DFT results

compound; case; theory; remark; segregation energy from a substitutional site in bulk Ru (negative if bound) [eV]
Mo at the (213̄1) TB in hcp Ru; solute on the Ru site 0.2 Å away from the interface plane, boundary area of 0.93 nm² per solute atom; DFT-r2SCAN; this method missed its lab check; -0.19